First-principles data

| Formula | Case | Theory | Remark | Result |
|---|---|---|---|---|
| O2 on Si0.5Ge0.5(100)-(2×1):H, one H on every dimer atom | non-dissociative adsorption, θ = 0.82 nm⁻² | rev-vdW-DF2//r²SCAN+rVV10 | not checked against measurements; one random arrangement of the alloy; at best metastable, as a reacted form is lower in r2SCAN+rVV10; a bond of the surface opens | electronic adsorption energy ΔE_ads, exothermic negative -0.33 eV |
| silicon | Pt-H pair (Pt_Si–H_i), spin-polarized, total moment 1 μB at charge state 0 and 0 μB at charge state -1 | DD-r²SCAN | the spin is unsure; such values missed their lab check | photoluminescence linewidth at 0 K for recombination of a conduction-band electron with the defect in charge state 0 0.10 eV; free-to-bound emission linewidth at 0 K (hole capture in charge state -1) 0.11 eV |
| InHCl⁻ + Cl dissociation channel of electron attachment to an isolated InHCl2 molecule | - | PBE0-D3(BJ)//ωB97X-D3(BJ) | not checked against measurements | thermochemical reaction threshold ΔE(0 K) 1.75 eV |
| amorphous InGaZnO4 (cooled at 270 K/ps) | Zn atom (bonded to 3 O; to 4 O without the defect; 2.47 Å from the defect) at an O vacancy (charge 0; the missing O was bonded to 1 In, 1 Ga and 2 Zn; nearest metals Zn at 1.8 Å, Ga at 1.9 Å, In at 2.0 Å, Zn at 2.5 Å and Zn at 3.7 Å) | LAK on r²SCAN geometries | such values missed their lab check; a learned potential made the glass | ⁶⁷Zn NQCC (C_Q) 43.8 MHz |
| electron-induced loss of a singly charged chlorine cation from gas-phase NbCl5(NH3) leaving neutral NbCl4(NH3) and 2 free electrons | - | ωB97M-V//ωB97X-D3(BJ) | not checked against measurements | thermochemical reaction threshold ΔE(0 K) 15.79 eV |
| ClF3 on β-Si3N4(0001) with surface coverages of 6.0 NH2/nm² and 6.0 NH/nm² | non-dissociative adsorption, θ = 0.67 nm⁻² | r²SCAN+rVV10 | not checked against measurements; at best metastable, as a reacted form is lower in r2SCAN+rVV10 | electronic adsorption energy ΔE_ads, exothermic negative -1.34 eV |
| amorphous SiO2 with 4.1 OH per nm², carrying the product of O-H* + Mo(cht)(CO)3 → O-Mo(CO)3(cht·H)* | reaction Mo(CO)3(cht·H)* + H2 → MoH(CO)3* + cht·H2, at a gas pressure of 10 Pa, in a 1.45 nm² simulation cell | transition-state theory on ωB97M-V//r²SCAN+rVV10 | not checked against measurements; one patch of a glass that a learned potential made; the slab has a lower form | log10(r_net / s⁻¹) per site at 150 °C, competing reactions neglected -13.0; log10(r_net / s⁻¹) per site at 250 °C, competing reactions neglected -10.1; log10(r_net / s⁻¹) per site at 350 °C, competing reactions neglected -8.1; log10(r_net / s⁻¹) per site at 450 °C, competing reactions neglected -6.7 |
| bare Mo(110) | C atom (bonded to 3 H and N; one of 4 alike) of intact adsorbed SiMe2(NMe2)2, coverage 0.89 per nm² | r²SCAN on r²SCAN+rVV10 geometries | at best metastable, as a reacted form is lower | ground-state Bader charge of C 0.27 e; Bader charge on C in the core-hole state, including the charge of the hole -0.84 e; Bader electrons gained by the adsorbate upon core-hole creation (overestimates the charge transfer) 0.48; range (max − min) of C 1s shifts over like atoms in the initial-state approximation 0.22 eV |
| pristine GaAs(110) | reacted HBr (split into Br (on Ga) and H (on As)), at a coverage of 0.74/nm² | r²SCAN on r²SCAN+rVV10 geometries | other products may be lower | vacuum level (VL) shift due to the adsorbate, referenced to the adsorbate-free surface 0.30 eV |
| sapphire (alumina) | interstitial F diffusion, path: the lowest for long-range travel, charge -1 | GGA-PBEsol | not checked against measurements | ΔP_min, lowest principal value of the transition-state elastic dipole tensor less the orientational average of the ground-state one (P > 0 for expansion) -3.6 eV; middle principal value of the elastic dipole difference between the transition state and the orientational average of the ground state, positive for expansion 3.1 eV; ΔP_max, largest principal elastic dipole of the transition state after subtracting the orientation-averaged ground-state dipole (positive for dilatation of the crystal) 14.5 eV |
| Cu(111) (clean surface) | C atom (bonded to 3 H and Al; one of 2 alike) of intact adsorbed AlMe3, at a coverage of 1.14/nm² | RPBE ΔSCF on r²SCAN+rVV10 geometries | not checked against measurements | vacuum-referenced C 1s BE shift (adsorbate-free substrate's work function added) from the vapor-phase AlMe3 value for C with bonds to 3 H and Al -1.88 eV |
| an isolated pair of neutral C and Au atoms | lowest electronic state found, relative to the separate atoms | scalar-relativistic Hartree-Fock | not checked against measurements | two-body interaction energy at 0.5 Å separation 748.6 eV; two-body interaction energy at 0.6 Å separation 420.7 eV; two-body interaction energy at 0.7 Å separation 239.0 eV; two-body interaction energy at 0.8 Å separation 137.3 eV; two-body interaction energy at 0.9 Å separation 80.45 eV; two-body interaction energy at 1 Å separation 47.87 eV |